Calculated properties

Ir(CH$_{2}$CHCH$_{2}$)$_{3}$ on CH$_{2}$CHCH$_{2}$-precovered Ir(111) (1.9 CH$_{2}$CHCH$_{2}$/nm²), A = 1.61 nm² / rev-vdW-DF2 (remark: this method missed its lab check on clean surfaces) / energy of adsorption (negative = exothermic) -1.05 eV
N2 adsorbed on Rh(111) precovered with 2.5 Me-amd per nm², 1.57 nm² cell, Me-amd: N,N'-dimethylacetamidinate / r2SCAN+rVV10//rev-vdW-DF2 (remark: the same calculation in rev-vdW-DF2 missed its lab check on clean surfaces; the slab's lower magnetic state isn't used) / energy of adsorption (negative = exothermic) -0.81 eV
RuCl2(CO)3 on O/Ru(0001) at an O precoverage of 7.9 atoms/nm², 1.02 nm² cell / rev-vdW-DF2 (remark: this method missed its lab check on clean surfaces) / energy of adsorption (negative = exothermic) -2.86 eV